Calculated properties

Crystal & Space group & Case & Method & Remark & Surface energy per unit area [J/m^2] \\
\hline
Na4Fe3AlO8 & P1 & (01-1) surface & r²SCAN & may be polar & 1.1 \\
tetragonal zircon BiVO4 & I41/amd & (100) surface & r²SCAN & - & 0.4 \\
Bi4 Sc5 Se1 & No. 139 & (112) facet & r²SCAN & - & 0.6 \\
Pm1 S3 Tl3 & No. 11 & (100) facet & r2SCAN+rVV10 & - & 0.2 \\
CoAlGe & Pnma & (102) surface & r²SCAN & - & 1.5 \\
Ta₂Si (ditantalum silicide) & No. 140 & (103) facet & r²SCAN & - & 2.9 \\
β-SeO2 & Pmc21 & (010) surface & r2SCAN+rVV10 & - & 0.4 \\
Ge2 Pr3 Si2 & No. 71 & (001) facet & r²SCAN & - & 0.8 \\
Ge6 Ir7 Sc4 & No. 229 & (110) facet & r²SCAN & - & 2.0 \\
Co1 Fe5 & No. 65 & (151) facet & r²SCAN & - & 2.8 \\
Ca3CoRhO6 & R-3c & (10-11) surface & r²SCAN & - & 1.2 \\
Ge1 Rb1 S3 Tl1 & No. 12 & (010) facet & r2SCAN+rVV10 & - & 0.2 \\
In1 N1 Ti2 & No. 194 & (101̄0) facet & r²SCAN & - & 1.5 \\
Tb3Rh7Si4 & C2/m & (111) surface & r²SCAN & - & 1.8 \\
Ni₃B (trinickel boride) & No. 62 & (201) facet, without spin polarization & r²SCAN & - & 2.6 \\
α-calcium nitride & - & (332) facet & r²SCAN & may be polar & 0.9 \\